DFT results

Q: What does r²SCANh give for rhombohedral ordered Hg$_{0.25}$Zn$_{0.75}$S (space group R3m)?
A: The theoretical min. direct gap is 1.850 eV.

Task: estimate the DD-r²SCANH result for orthorhombic Mg$_{2}$CdSe$_{3}$ (space group Immm).
Answer: theoretical min. direct gap 2.089 eV